rev-vdW-DF2 run on WO2(C2H5)Cl(a) → WO2Cl(a) + C2H5(a) on the tungsten (110) surface (remark: this method puts whole depositions too far uphill) finished: reaction energy (each species adsorbed separately) = -0.52 eV
ωB97M-V/SMD//B3LYP-D4 run on third intermediate in breaking the Si-N bond of the silicon nitride model cluster Si(NH2)2(OH)-NHSiH3 with HF2⁻ ions in water, 2 further explicit waters, etchant at 1 mol/L, associative path; at this point: adduct finished: Si-N Wiberg bond order (bond to the leaving group) = 0.41, intrinsic atomic orbital charge on the central Si = 1.83 e, intrinsic atomic orbital charge on the leaving N = -0.96 e
rev-vdW-DF2 run on CH2CH2I adsorbed on Mo(110) precovered with 1.1 PhMe per nm², periodic surface cell of 1.75 square nanometres (remark: an adsorbed state may be short-lived) finished: shortest bond from adsorbate C to surface Mo = 2.29 Å, shortest bond from adsorbate H to surface Mo = 2.12 Å, longest C-H bond length within the adsorbate = 1.14 Å, C-C bond length within the adsorbate = 1.50 Å, C-I bond length within the adsorbate = 2.27 Å
r2SCAN meta-GGA run on amorphous In-Ga oxide (In:Ga = 2:1), O atom (bonded to 3 In and 1 Ga; 3.95 Å from the defect) at an O vacancy holding two H (charge 0; as two H on metals; the missing O was bonded to 4 In; nearest metals In at 2.2 Å, In at 2.2 Å, In at 2.3 Å, In at 2.4 Å and Ga at 3.7 Å) (remark: such values missed their lab check; a learned potential made the glass) finished: quadrupole coupling C_Q of ¹⁷O = -2.16 MHz, field-gradient asymmetry η = 0.78
HSE06 hybrid DFT run on sapphire (Al2O3), Si-for-Al substitution neighboring an Y-for-Al substitution, charge 0, spin 1/2, about C3 symmetry, nucleus: Si with 3 O at 1.71 Å, part of the defect and with the most spin (remark: this charge is never the stable one) finished: net spin on the atom (in its Voronoi cell) = 0.480 electrons, net s spin on the atom (in its PAW sphere) = 0.194 electrons, net p spin on the atom (in its PAW sphere) = 0.142 electrons, net d spin on the atom (in its PAW sphere) = 0.012 electrons
r2SCAN meta-GGA run on amorphous InGaZnO_x (In/Ga/Zn molar ratio 2/1/1), O atom (bonded to 3 In; 3.45 Å from the defect) at interstitial H (charge +1; as a hydroxyl; nearest metals Zn at 2.6 Å, In at 2.7 Å, In at 3.0 Å, In at 3.0 Å and In at 3.0 Å) (remark: such values missed their lab check; a learned potential made the glass; includes a lasting rearrangement of the glass) finished: quadrupole coupling C_Q of ¹⁷O = 4.94 MHz, field-gradient asymmetry η = 0.62
optB86b-vdW on r²SCAN geometries run on Ta2AlC (P63/mmc, hexagonal), Rh-for-Ta substitution (remark: not checked against measurements) finished: solution energy (against bulk Rh and bulk Ta) = 1.57 eV
RPBE on rescaled rev-vdW-DF2 geometries run on Pd at one Si site 0.6 Å deep in the Si-terminated hexagonal MoSi2(10-11) slab (remark: the same calculation in rev-vdW-DF2 missed its lab check on pure metals) finished: substitution energy (Pd taken from solid Pd, Si returned to solid Si) = 0.23 eV, segregation energy (from the like site 4.5 Å deep, negative if this site is favored) = -1.16 eV
HSE06 ΔSCF on r²SCAN+rVV10 geometries run on hydroxyl-covered monoclinic HfO2(001) with a bridging OH density of 7.6 × 10¹⁴ cm⁻², F atom (bonded to Xe, and to Hf of the surface) of intact adsorbed XeF2, surface coverage 0.95 nm⁻² (remark: its lab check passed, but had no case like this; at best metastable, as a reacted form is lower; less sure, as electrons probably drifted into a level that the hole pulls down) finished: core-level F 1s binding energy (from the vacuum level of the adsorbate-free surface, calibrated to one measured line) = 690.63 eV
rev-vdW-DF2 run on CHOH on Rh(111) at an initial Cp coverage of 1.3 nm⁻², periodic surface cell of 1.57 square nanometres (remark: this method missed its lab check on clean surfaces; the clean surface's cell may differ in width) finished: change in adsorption energy from the clean surface (positive if weaker) = 0.00 eV
a mean-field microkinetic model on optB88-vdW//rev-vdW-DF2 (worse than guessing on published processes) run on thermal ALD of Ti5Si3 on Si/Ti-terminated Ti5Si3(0001) from Ti(CH3CH(CH3)O)4, then SiHCl3, then H2, doses: 10 Pa for 2 s then 100 Pa for 10 s then 100 Pa for 10 s, with 5 s purges (remark: this model missed its lab check; the model has no sink for the precursor's carbon, so any that stays limits growth; some by-products' volatility is assumed; etching; that may be false, as this functional puts deposition too far uphill; the amount may depend on the film's assumed reach) finished: net Si growth per cycle (300 °C) = -5.6 atoms/nm², net Ti growth per cycle (300 °C) = -9.4 atoms/nm², net Si growth per cycle (400 °C) = -5.6 atoms/nm², net Ti growth per cycle (400 °C) = -9.4 atoms/nm²
RPBE run on cluster of 6 W atoms on the bare IrO2(110) surface, without surface reaction (remark: the same calculation in r2SCAN+rVV10 missed its lab check; may include a change of the surface itself; a larger cell may hold a lower, longer shape; rests on an intact structure that is metastable against reacting with the surface; the thin slab distorts) finished: energy of the heaped or upright form less the flat-lying form = -0.74 eV